| Crystal | Symmetry | System | Functional | Result |
|---|---|---|---|---|
| Cu2InSe2S | Cc | neutral Se vacancy (next to 3 Cu and 1 In), 36-atom cell, from the pure elements | PET-OMAD-S (machine-learned potential) | formation energy 1.6 eV |
| Sn$_{2}$GeSe$_{3}$ | P3m1 | - | WC | hole mass (harmonic mean over directions) 0.227 m_e |
| NaHF2 | Pnnm | (001) surface, 10.3 Å film | BLYP | electron affinity 1.4 eV |
| CoAl$_{7}$ | P2/m | $\mathrm{Ga_{Al}}$ defect (site 2 of 5), 1-in-28 replacement | r2SCAN | substitution energy 0.1 eV |